At the rev-vdW-DF2 level, the reaction H2O* → OH* + H* on Rh(211) precovered with 1.7 (EtCp) per nm² (1.78 nm² cell) shows a O-H distance in the transition state (breaking bond) of 1.36 Å, a magnitude of the transition state's imaginary frequency (rigid slab) of 1274 cm-1, a net Bader charge on the adsorbate in the transition state of -0.29 e and a zero-point correction to the forward barrier of -0.22 eV.